First-principles data

LDA run on LaBiPb₂ (P4/mmm, #123) (remark: doubtful: the cell and its end members may not have kept one structure) finished: ΔE_mix vs. Pm-3m LaPb₃ and Pm-3m LaBi₃ = 10.67 meV/atom
r2SCAN run on LaBi2Pb (P4/mmm) (remark: doubtful: the cell and its end members may not have kept one structure) finished: ΔE_mix vs. Pm-3m LaPb₃ and Pm-3m LaBi₃ = -8.083 meV/atom